First-principles data

Ni2In3 intermetallic (No. 164), (0001) face, 16.1 Å film | PBE | work function: 4.16 eV
zirconium ruthenium nitride (ZrRuN2) (No. 166), (11-20) face, 8.3 Å film | PBE | work function: 3.95 eV
Ti2HgSn intermetallic (No. 47), (110) face, 4.8 Å film | PBEsol | work function: 4.36 eV
(001) B20 NiSi surface, 4.5 Å film | LDA | work function: 4.86 eV [experiment: NiSi (Pnma): work function 4.82 eV]
cobalt copper silicide (CoCuSi2) (No. 31), (010) face, 10.4 Å film | PBE | work function: 4.70 eV
RuNiAl2 (P4/mmm), (110) surface, 12.6 Å film | PBEsol | work function: 4.87 eV
MoGeSi (Cmcm), (001) surface, 11.6 Å film | PBE | work function: 4.21 eV
C49 HfSi2 (Cmcm), (100) surface, 3.7 Å film | r2SCAN | work function: 4.53 eV [experiment: HfSi2 (Cmcm): work function 4.51 eV (298 K)]
NbAlMo intermetallic (No. 156), (11-20) face, 9.0 Å film | r2SCAN+SOC | work function: 4.42 eV
CoNiAl5 intermetallic (No. 8), (010) face, 4.2 Å film | r2SCAN | work function: 4.33 eV
CoCuSn2 intermetallic (No. 164), (10-10) face, 10.3 Å film | PBEsol | work function: 4.32 eV
strontium nickel arsenide (SrNi2As2) (No. 139), (101) face, 7.7 Å film | rVV10 | work function: 4.43 eV